{"formula": "α-Al₂O₃", "sg": "R3̄c, rhombohedral", "case": "ruthenium-for-aluminum substitution, q = -1, defect density 1×10²⁰ cm⁻³, without phonon-carrier scattering, orientational average", "xc": "r²SCAN + T-matrix and Boltzmann transport", "remark": "this method missed its lab check on dopants that give free carriers; the defect's scattering is probably a little low", "κL (300 K, boundary MFP 20 nm) [W m-1 K-1]": 10.9, "κL (300 K, boundary MFP 100 nm) [W m-1 K-1]": 16.8, "κL (300 K, boundary MFP 1000 nm) [W m-1 K-1]": 24.4}
{"formula": "wurtzite BeO", "case": "boron-for-beryllium substitution, q = +1, defect density 1×10²⁰ cm⁻³, without phonon-carrier scattering, orientational average", "xc": "HSE06 (partly with r²SCAN force constants) + T-matrix and Boltzmann transport", "remark": "the same calculation in r2SCAN missed its lab check on dopants that give free carriers; the defect's scattering is probably a little low", "phononic thermal conductivity kph at 200 K [W m-1 K-1]": 504, "phononic thermal conductivity kph at 400 K [W m-1 K-1]": 196, "phononic thermal conductivity kph at 600 K [W m-1 K-1]": 126}
{"formula": "wurtzite CdSe", "sg": "P63mc", "case": "interstitial Cr", "xc": "r²SCAN+rVV10 with HSE06 band edges", "remark": "a lower state may be missing; a further charge may be stable", "highest stable charge state [e]": 2, "lowest stable charge state [e]": 0.00}
{"formula": "a-HfO₂ slab with 6.7 surface OH per nm²", "case": "reaction SiPh(OMe)3 → SiPh(OMe)2* + OMe* (SiPh(OMe)3 = trimethoxy(phenyl)silane), simulation cell cross-section 1.19 nm²", "xc": "optB88-vdW//r²SCAN+rVV10", "remark": "not checked against measurements; one patch of a glass that a learned potential made; other bonds change too", "final-state energy with products adsorbed, relative to reactants at infinite separation [eV]": -1.65}
{"formula": "bare (1̄11) surface of monoclinic ZrO₂", "case": "surface O atom (bonded to 3 Zr; 0.9 Å below the surface's top heavy atom; one of 6 alike)", "xc": "HSE06 ΔSCF on r²SCAN+rVV10 geometries", "remark": "its lab check passed, but had no case like this", "O 1s photoelectron peak position on a vacuum-referenced binding-energy scale calibrated with one experimental line [eV]": 534.73, "O 1s core-level shift with respect to the substrate line [eV]": -0.45}
{"formula": "bare Cu(111)", "case": "reaction [C5H7O2]* + HfCpCl3 → Cl* + [C5H7O2]Hf(C5H5)Cl2* (HfCpCl3 = trichloro(cyclopentadienyl)hafnium) at a full inhibitor layer of acetylacetone (enol) (bound by Hacac → C5H7O2* + ½ H2; 2.7 per nm²), 1.48 nm² cell, gas at 10 Pa", "xc": "transition-state theory on rev-vdW-DF2//r²SCAN+rVV10", "remark": "not checked against measurements; a product has no bond to the surface, and might desorb; from a constrained structure, not a true saddle; the top may be a constrained point on the way into the layer; with estimated vibrations", "log10(net TOF / s⁻¹) at 150 °C, without competing reactions": -5.0, "log10(net TOF / s⁻¹) at 250 °C, without competing reactions": -4.4, "log10(net TOF / s⁻¹) at 350 °C, without competing reactions": -4.0}
{"formula": "heavily boron-doped ZnO (P63mc, 6.25% of the zinc replaced, 2.6×10²¹ dopant atoms/cm³)", "case": "periodic charge-neutral doping, pristine r2SCAN lattice constants, SOC not included", "xc": "TASK on r²SCAN geometries", "remark": "not checked against measurements", "host-core-aligned shift of the valence band maximum (VBM) with doping [eV]": -0.077, "unfolded spectral weight of the valence band maximum [%]": 71, "projection of the VBM state onto B [%]": 0.0, "shift of the conduction band minimum on doping, referenced to the host atomic cores [eV]": -0.390, "spectral weight PKm(k) of the conduction band edge state [%]": 87, "percentage contribution of boron to the conduction band minimum (CBM) [%]": 3.1}
{"formula": "orthorhombic (Pca2_1) ZrO₂(001) ferroelectric capacitor with W-terminated WN(0001) electrodes at zero bias", "case": "8 cation planes thick, NiAs-type WN strained to fit the film, abrupt single-domain model, polarization counted from cubic fluorite, at the interface that the polarization points toward", "xc": "r²SCAN+rVV10", "remark": "not checked against measurements; the electrode is strained by up to 6.8%", "areal density of O(film)–W(electrode) contacts [per nm²]": 7.5, "closest O(film)···W(electrode) contact [Å]": 2.03, "avg. contact length, film O to electrode W [Å]": 2.04, "areal density of Zr(film)–W(electrode) contacts [per nm²]": 37.5, "closest Zr(film)···W(electrode) contact [Å]": 2.90, "avg. contact length, film Zr to electrode W [Å]": 3.43}
{"formula": "bare Mo(110)", "case": "reaction [C4H9O3P]H* + HfCl4 → [C4H9O3P]HfCl3* + HCl at a full inhibitor layer of butylphosphonic acid (bound by BuPO3H2 → PC4H10O3* + ½ H2; 5.9 per nm²), less one molecule per cell,, 1.54 nm² cell, gas at 10 Pa", "xc": "transition-state theory on rev-vdW-DF2//r²SCAN+rVV10", "remark": "not checked against measurements; a higher saddle may lie on the way; a lower path may exist; the reference layer relaxed to a lower form; with estimated vibrations", "log10(net TOF / s⁻¹) at 150 °C, without competing reactions": -26.7, "log10(net TOF / s⁻¹) at 250 °C, without competing reactions": -21.6, "log10(net TOF / s⁻¹) at 350 °C, without competing reactions": -18.2}
{"formula": "aqueous protolytic equilibrium [Sn(OH)₂(H₂O)₄]²⁺ ⇄ [Sn(OH)₃(H₂O)₃]⁺ + H⁺", "xc": "LC-ωPBE-D3(BJ)/SMD//B3LYP-D4 with no outer waters and a literature proton hydration energy", "remark": "the same calculation in ωB97M-V/SMD missed its lab check; the method's mean absolute error on like measurements is 4.1 log units", "negative base-10 logarithm of the acid dissociation constant at 25 °C": -4.5}
{"formula": "RuAl(110) with 4.0 chlorine atoms per square nanometre on the terrace", "case": "etch step *AlCl + *Cl → AlCl2(g) (the Al is an adatom, and takes Cl from the terrace), 1.00 nm^2 surface supercell", "xc": "RPBE//r²SCAN+rVV10", "remark": "not checked against measurements; its electronic state is in doubt; r2SCAN+rVV10's magnetism here may be an artefact", "reaction energy with the products still adsorbed [eV]": 0.04, "reaction energy to the adsorbed product in its lowest form found [eV]": 0.06}
{"formula": "Ni5P4", "sg": "P63mc", "xc": "r²SCAN+rVV10//rev-vdW-DF2", "remark": "not checked against measurements", "harmonic Gibbs free energy of formation at 200 °C from solid Ni and black phosphorus [eV per atom]": -0.509, "harmonic Gibbs free energy of formation at 300 °C from solid Ni and black phosphorus [eV per atom]": -0.507, "harmonic Gibbs free energy of formation at 400 °C from solid Ni and black phosphorus [eV per atom]": -0.506}
{"formula": "gaseous AlMe2(SMe)", "case": "name: (methanethiolato)dimethylaluminium", "xc": "r²SCAN-D4//ωB97X-D3(BJ)", "remark": "not checked against measurements", "vertical ionization potential [eV]": 8.86, "adiabatic ionization potential [eV]": 8.44, "electron affinity E(optimized neutral) − E(optimized anion) [eV]": 0.27, "vertical detachment energy of the anion [eV]": 1.10}
{"formula": "polar orthorhombic (Pca21) HfO2 with Zr on 75% of the cation sites", "case": "stress-free, one quasi-random Zr24Hf8O64 cell, uniform polarization reversal with the polar and spacer layers swapping roles", "xc": "r2SCAN", "remark": "not checked against measurements", "relative energy of the reversed state (initial state = 0, dopants not redistributed) [meV per formula unit]": 0.1, "spontaneous polarisation along c, taken as half the switched charge [μC cm⁻²]": 51.9}
{"formula": "Ti(OiPr)4 adsorbed on bare C54-TiSi2(001)", "case": "adsorbed without dissociation, 0.64/nm²", "xc": "r²SCAN+rVV10", "remark": "the thin slab distorts; the surface is metastable, as it has a lower form", "shortest interfacial C-Ti bond, adsorbate C to substrate Ti [Å]": 2.73, "shortest interfacial Ti-Si bond, adsorbate Ti to substrate Si [Å]": 2.67, "shortest interfacial H-Ti bond, adsorbate H to substrate Ti [Å]": 2.15, "shortest interfacial O-Ti bond, adsorbate O to substrate Ti [Å]": 1.95, "largest change in titanium-oxygen bond length on adsorption [Å]": 0.311, "largest change in carbon-oxygen bond length on adsorption [Å]": 0.034}
{"formula": "Si₂Cl₆ on bare low-quartz SiO₂(0001) with siloxane bridges", "case": "adsorbed without dissociation, 0.70/nm²", "xc": "r²SCAN+rVV10", "nearest nonbonded approach of adsorbate Cl to surface O [Å]": 3.29, "largest adsorption-induced change in Si-Si bond length [Å]": 0.029, "largest change in silicon-chlorine bond length on adsorption [Å]": 0.005}
{"formula": "gas-phase dissociative electron attachment e⁻ + WOCl4(NCMe) → WCl4(NCMe)⁻ + O", "case": "NCMe: acetonitrile", "xc": "r²SCAN-D4//ωB97X-D3(BJ)", "remark": "not checked against measurements", "0 K thermochemical threshold energy [eV]": 4.28}
{"formula": "Al₃O₃N glass", "case": "reaction Al-O + H2O → Al-OH + H-O of one molecule with one Al-O bond, at one 1.85 Å bond picked for a low transition state, with the attacked Al bonded to 4 O and 1 N, and the leaving O to 3 Al at angles of 132° and 139° to the bond, at the transition state", "xc": "r²SCAN+rVV10", "remark": "a learned potential made the glass; other bonds change too; a higher saddle may lie on the way", "internuclear distance r between the attacked aluminum and the leaving oxygen [Å]": 2.27, "d(Al–O) between the attacked atom and the O from the molecule [Å]": 2.49, "d(O_molecule–H_transferred) [Å]": 1.26, "distance of the transferred hydrogen atom from the leaving oxygen atom [Å]": 1.14}
{"formula": "gas-phase reaction BiH2Br → BiH2 + Br", "xc": "a collision-limit estimate on ωB97M(2)//PBE0-D3(BJ)", "remark": "not checked against measurements", "log10 of an upper bound on the high-pressure rate constant in s⁻¹ at 200 °C": -11.6, "log10 of an upper bound on the high-pressure rate constant in s⁻¹ at 300 °C": -6.8, "log10 of an upper bound on the high-pressure rate constant in s⁻¹ at 400 °C": -3.5}
{"formula": "gaseous CBrI2⁻", "case": "singlet, anion of: bromodiiodomethyl radical", "xc": "ωB97X-D3(BJ)", "C partial atomic charge (Hirshfeld) [e]": -0.26, "Br partial atomic charge (Hirshfeld) [e]": -0.23, "Hirshfeld charge per I atom [e]": -0.25}
{"formula": "Al₃Sc(111) slab with one Ag atom substituted at the Al site 2.5 Å below its Al/Sc-terminated surface", "xc": "RPBE on rescaled rev-vdW-DF2 geometries", "remark": "the same calculation in rev-vdW-DF2 missed its lab check on pure metals", "substitutional energy of Ag at the Al site (μ_Ag and μ_Al from the pure solids) [eV]": 0.46, "segregation energy E_seg with respect to the same type of site at a depth of 4.9 Å (negative if this site is favoured) [eV]": 0.15}
{"formula": "the aqueous cleavage of the Si-N bond of Si(NH2)2F-NHSiH3 (a cluster model of silicon nitride) by acetic acid", "case": "3 further explicit waters, etchant at 1 mol/L, associative path", "xc": "ωB97M-V/C-PCM//B3LYP-D4", "remark": "this method missed its lab check", "relative free energy of the product complex (PC) at 25 °C, with the sum of the isolated reactants set to zero [kJ mol⁻¹]": -35.6}
{"formula": "gas-phase reaction e + ZrF₃ → ZrF₂ + F⁺ + 2e", "xc": "r²SCAN-D4//ωB97X-D3(BJ)", "remark": "not checked against measurements; a ground state's spin is unsure", "0 K thermochemical threshold energy [eV]": 24.43}
{"formula": "gas-phase dissociative ionization e⁻ + Cu(acac)(CNMe) → Cu(CNMe)⁺ + acac + 2 e⁻", "case": "CNMe: methyl isocyanide, acac: acetylacetonato", "xc": "B2GP-PLYP-D3(BJ)//ωB97X-D3(BJ)", "remark": "not checked against measurements", "0 K thermochemical threshold energy [eV]": 10.10}
{"formula": "Si dangling-bond center (•Si≡N3) with its Si replaced by P near the interface between SiO₂ and the underlying Si₃N₄", "case": "6.8 Å deep in a-Si₃N₄, measured from interface 1", "xc": "TASK", "remark": "one site in one model; a metastable level in HSE06; the same calculation in HSE06 missed its lab check", "Et − Ev (+2/+1), a-Si₃N₄ [eV]": 1.56, "Et − Ev (0/-1), a-Si₃N₄ [eV]": 3.06, "Et − Ev (-1/-2), a-Si₃N₄ [eV]": 2.50}
{"formula": "gas-phase dimer dissociation [LiF]2 → 2 LiF", "xc": "ωB97M-V//ωB97X-D3(BJ)", "remark": "not checked against measurements", "bond dissociation energy (BDE) at 0 K [eV]": 2.56}
{"formula": "GaF3(01-12) at its fivefold site", "case": "reaction Ga* + F* + SiI4(g) → GaI* + SiFI3(g) at a top Ga atom (originally bonded to 5 F), 2.01 nm² cell", "xc": "ωB97M-V//r²SCAN+rVV10", "remark": "not checked against measurements; a state may be metastable", "ΔE_rxn for the ligand-uptake step [eV]": -0.94}
{"formula": "hydrogenated amorphous silicon carbonitride (a-SiCN:H, 39 at.% H, Si₃₆N₂₂C₂₈H₅₄ cell)", "case": "one Ar atom, at the limiting aperture of a single model cell, centered 1.81 Å from the closest atom of the undeformed glass, with a nearest contact of 2.62 Å from diffusant Ar to network H", "xc": "r²SCAN+rVV10", "remark": "the glass is a bond-switching model", "distance covered in the barrier-crossing hop [Å]": 7.6, "maximum displacement of any glass atom between the initial and final states of the hop [Å]": 0.1, "ΔE‡ for that one hop from the shallower to the deeper site (coarser settings) [eV]": 0.43, "barrier height of that single hop above the lower of its two minima, at coarser numerical settings [eV]": 0.44}
{"formula": "polar orthorhombic (Pca21) ZrO₂ with Ce on 18.8% of the cation sites", "case": "zero stress, single Zr₂₆Ce₆O₆₄ SQS, single domain, axis 1 ∥ long axis, axis 3 ∥ P (fluorite reference)", "xc": "LDA", "remark": "not checked against measurements", "elastic tensor component C11 [GPa]": 353, "elastic tensor component C22 [GPa]": 402, "elastic tensor component C33 [GPa]": 397, "elastic tensor component C23 [GPa]": 155, "elastic tensor component C13 [GPa]": 140, "elastic tensor component C12 [GPa]": 157}
{"formula": "a-In–Ga–Zn–O with cation ratio In:Ga:Zn = 2:1:1", "case": "O atom (bonded to 2 In and 1 Zn; 2.62 Å from the defect) at interstitial H (charge -1; as H on metal; nearest metals Ga at 1.8 Å, In at 2.1 Å, Zn at 2.6 Å, Zn at 2.7 Å and In at 3.0 Å)", "xc": "LAK on r²SCAN geometries", "remark": "such values missed their lab check; a learned potential made the glass; usually not the lowest form at this charge", "oxygen-17 quadrupolar coupling C_Q [MHz]": 5.76}
{"formula": "Ir(111), with a quarter layer of O in fcc hollows (2×2)", "case": "surface Ir atom (bonded to 9 Ir, and to O of the adsorbate; 1.2 Å below the adsorbate-free surface's top heavy atom; one of 2 alike) beside intact adsorbed SO2, coverage 0.98 per nm²", "xc": "RPBE ΔSCF on r²SCAN+rVV10 geometries", "remark": "a bond of the surface opens", "binding energy Eb of the iridium 4f7/2 level with respect to the Fermi energy after calibration to one experimental line [eV]": 60.62, "Ir 4f7/2 core-level shift with respect to the substrate line [eV]": -0.19}
{"formula": "the gas-phase reaction CI4 → CI3 + I", "xc": "PBE0-D3(BJ)", "bond dissociation enthalpy at 298 K [kJ mol⁻¹]": 142.8, "entropy of reaction, ΔS_rxn (T = 298 K, P = 1 bar) [J/(mol K)]": 153}